Computed values

Crystal  Case  Method  Remark  Result
charge-compensated La/Gd co-doped polar orthorhombic Hf0.5Zr0.5O2 (Pca2_1) with La on 3.12% and Gd on 3.12% of cation sites and vacancies on 1.56% of O sites  stress-free, one quasi-random Hf15Zr15LaGdO63 cell, uniform polarization reversal with oxygen crossing the cation planes, through Pbcm  DFT (LDA)  not checked against measurements  polarisation switching barrier 138.5 meV per formula unit; energy offset of the reversed-polarization state from the starting state, without dopant migration -2.8 meV per formula unit; P_s along c (ΔP/2) 65.6 μC/cm²
polar o-HfO2 with 3.12% of the cations replaced by Be and 1.56% of the O sites left vacant as compensation  (111) film at -2% biaxial strain, one quasi-random Hf31BeO63 cell, uniform polarization reversal with oxygen crossing the cation planes, through Pbcm  DFT (r2SCAN)  not checked against measurements  polarisation switching barrier 161.0 meV per formula unit; energy offset of the reversed-polarization state from the starting state, without dopant migration 11.5 meV per formula unit; P_s along c (ΔP/2) 69.3 μC/cm²
(Mg, Si)-codoped w-GaN with Mg on 16.7% and Si on 16.7% of cation sites  (0001) film at -2% biaxial strain, one quasi-random Ga32Mg8Si8N48 cell, lowest unconstrained path found for polarization reversal in 48 formula units  DFT (r2SCAN)  not checked against measurements  polarisation switching barrier 107.3 meV per formula unit
AlN (wurtzite), Nd content 4.17% of cation sites  stress-free, one quasi-random Al46Nd2N48 cell, lowest unconstrained path found for polarization reversal in 48 formula units  DFT (PBEsol)  not checked against measurements  polarisation switching barrier 80.8 meV per formula unit
GaN (wurtzite), Gd content 33.3% of cation sites  (0001) film at +3% biaxial strain, one quasi-random Ga32Gd16N48 cell, uniform polarization reversal through the layered hexagonal structure  DFT (LDA)  not checked against measurements  polarisation switching barrier 237.5 meV per formula unit; energy offset of the reversed-polarization state from the starting state, without dopant migration -0.4 meV per formula unit
(Zn, Ti)-codoped w-AlN with Zn on 16.7% and Ti on 16.7% of cation sites  (0001) film at -2% biaxial strain, one quasi-random Al32Zn8Ti8N48 cell, uniform polarization reversal through the layered hexagonal structure  r2SCAN+rVV10  not checked against measurements  polarisation switching barrier 480.9 meV per formula unit; energy offset of the reversed-polarization state from the starting state, without dopant migration -2.2 meV per formula unit; P_s along c (ΔP/2) 138.8 μC/cm²
(Mg, Hf)-codoped w-GaN with Mg on 16.7% and Hf on 16.7% of cation sites  (0001) film at 0% biaxial strain, one quasi-random Ga32Mg8Hf8N48 cell, uniform polarization reversal through the layered hexagonal structure  DFT (r2SCAN)  not checked against measurements  polarisation switching barrier 346.3 meV per formula unit; energy offset of the reversed-polarization state from the starting state, without dopant migration -1.0 meV per formula unit; P_s along c (ΔP/2) 120.5 μC/cm²
Sr,Nb-codoped polar orthorhombic HfO2 (Pca2₁) with 6.25% Sr and 12.5% Nb on the cation sites  stress-free, one quasi-random Hf26Nb4Sr2O64 cell, uniform polarization reversal with the polar and spacer layers swapping roles  r2SCAN+rVV10  not checked against measurements  polarisation switching barrier 54.3 meV per formula unit; energy offset of the reversed-polarization state from the starting state, without dopant migration 4.9 meV per formula unit; P_s along c (ΔP/2) 51.2 μC/cm²
polar o-ZrO2 with 6.25% of the cations replaced by Er and 1.56% of the O sites left vacant as compensation  (001) film at -2% biaxial strain, one quasi-random Zr30Er2O63 cell, uniform polarization reversal with the polar and spacer layers swapping roles  DFT (LDA)  not checked against measurements  polarisation switching barrier 30.0 meV per formula unit; energy offset of the reversed-polarization state from the starting state, without dopant migration 21.2 meV per formula unit; P_s along c (ΔP/2) 54.0 μC/cm²
wurtzite AlN with Be on 4.17% of the cation sites and Ge on 4.17% of the cation sites  stress-free, one quasi-random Al44Be2Ge2N48 cell, uniform polarization reversal through the layered hexagonal structure  DFT (LDA)  not checked against measurements  polarisation switching barrier 213.4 meV per formula unit; energy offset of the reversed-polarization state from the starting state, without dopant migration 0.3 meV per formula unit; P_s along c (ΔP/2) 137.3 μC/cm²
(Ca, Si)-codoped w-Al0.75Sc0.25N with Ca on 4.17% and Si on 4.17% of cation sites  stress-free, one quasi-random Al32Sc12Si2Ca2N48 cell, uniform polarization reversal through the layered hexagonal structure  HSE06 on r2SCAN+rVV10 geometries  not checked against measurements  polarisation switching barrier 136.4 meV per formula unit
ZnO (wurtzite), Ca content 8.33% of cation sites  (0001) film at +1% biaxial strain, one quasi-random Zn44Ca4O48 cell, uniform polarization reversal through the layered hexagonal structure  DFT (r2SCAN)  not checked against measurements  polarisation switching barrier 172.9 meV per formula unit; energy offset of the reversed-polarization state from the starting state, without dopant migration 0.0 meV per formula unit; P_s along c (ΔP/2) 75.7 μC/cm²
polar Pca2₁ orthorhombic Hf0.5Zr0.5O2  (011) film at 0% biaxial strain, one quasi-random Hf16Zr16O64 cell, lowest unconstrained path found for polarization reversal in 32 formula units  DFT (r2SCAN)  not checked against measurements  polarisation switching barrier 61.1 meV per formula unit
polar o-ZrO2 with 12.5% of the cations replaced by Ga and 3.12% of the O sites left vacant as compensation  (111) film at +2% biaxial strain, one quasi-random Zr28Ga4O62 cell, uniform polarization reversal with oxygen crossing the cation planes, through Pbcm  DFT (PBEsol)  not checked against measurements; the polar phase is strongly distorted; includes an atom's hop to another site  polarisation switching barrier 132.7 meV per formula unit; energy offset of the reversed-polarization state from the starting state, without dopant migration 9.7 meV per formula unit; P_s along c (ΔP/2) 81.9 μC/cm²
ZrO2:Sn (Pca2₁, Sn on 6.25% of cation sites)  (111) film at -2% biaxial strain, one quasi-random Zr30Sn2O64 cell, uniform polarization reversal with the polar and spacer layers swapping roles  DFT (PBEsol)  not checked against measurements  polarisation switching barrier 31.1 meV per formula unit; energy offset of the reversed-polarization state from the starting state, without dopant migration 0.0 meV per formula unit; P_s along c (ΔP/2) 57.7 μC/cm²
Ca,Nb-codoped polar orthorhombic ZrO2 (Pca2₁) with 6.25% Ca and 12.5% Nb on the cation sites  stress-free, one quasi-random Zr26Nb4Ca2O64 cell, uniform polarization reversal through the tetragonal structure  DFT (PBEsol)  not checked against measurements  polarisation switching barrier 31.9 meV per formula unit; energy offset of the reversed-polarization state from the starting state, without dopant migration -13.1 meV per formula unit; P_s along c (ΔP/2) 52.8 μC/cm²
wz-Al0.75Sc0.25N alloyed with As at an anion fraction of 2.08%  stress-free, one quasi-random Al36Sc12N47As cell, lowest unconstrained path found for polarization reversal in 48 formula units  DFT (r2SCAN)  not checked against measurements  polarisation switching barrier 65.6 meV per formula unit
ZnO (wurtzite), Cd content 8.33% of cation sites  (0001) film at 0% biaxial strain, one quasi-random Zn44Cd4O48 cell, lowest unconstrained path found for polarization reversal in 48 formula units  r2SCAN+rVV10  not checked against measurements  polarisation switching barrier 64.9 meV per formula unit
polar orthorhombic (Pca21) Hf0.25Zr0.75O2 with Si on 6.25% of the cation sites  stress-free, one quasi-random Zr23Hf7Si2O64 cell, uniform polarization reversal with oxygen crossing the cation planes, through Pbcm  HSE06 on r2SCAN+rVV10 geometries  not checked against measurements; a more distorted form of the stress-free polar phase is lower  polarisation switching barrier 192.9 meV per formula unit
polar o-Hf0.5Zr0.5O2 with 12.5% of the cations replaced by Ga and 3.12% of the O sites left vacant as compensation  (001) film at -2% biaxial strain, one quasi-random Hf14Zr14Ga4O62 cell, lowest unconstrained path found for polarization reversal in 32 formula units  DFT (r2SCAN)  not checked against measurements; may be too low  polarisation switching barrier 38.4 meV per formula unit
polar o-ZrO2 with 6.25% of the cations replaced by In and 1.56% of the O sites left vacant as compensation  (111) film at -2% biaxial strain, one quasi-random Zr30In2O63 cell, uniform polarization reversal through the tetragonal structure  r2SCAN+rVV10  not checked against measurements  polarisation switching barrier 24.9 meV per formula unit; energy offset of the reversed-polarization state from the starting state, without dopant migration 6.1 meV per formula unit; P_s along c (ΔP/2) 52.3 μC/cm²; OOP spontaneous polarization 31.2 μC/cm²
charge-compensated La/Sc co-doped polar orthorhombic ZrO2 (Pca2_1) with La on 3.12% and Sc on 3.12% of cation sites and vacancies on 1.56% of O sites  stress-free, one quasi-random Zr30LaScO63 cell, lowest unconstrained path found for polarization reversal in 32 formula units  DFT (LDA)  not checked against measurements  polarisation switching barrier 24.7 meV per formula unit
polar orthorhombic (Pca21) ZrO2 with La on 6.25% of the cation sites and Ta on 6.25% of the cation sites  (001) film at 0% biaxial strain, one quasi-random Zr28La2Ta2O64 cell, lowest unconstrained path found for polarization reversal in 32 formula units  DFT (LDA)  not checked against measurements  polarisation switching barrier 18.0 meV per formula unit
HfO2:Ti (Pca2₁, Ti on 6.25% of cation sites)  (001) film at 0% biaxial strain, one quasi-random Hf30Ti2O64 cell, uniform polarization reversal with oxygen crossing the cation planes, through Pbcm  DFT (PBEsol)  not checked against measurements  polarisation switching barrier 156.3 meV per formula unit; energy offset of the reversed-polarization state from the starting state, without dopant migration 0.1 meV per formula unit; P_s along c (ΔP/2) 68.4 μC/cm²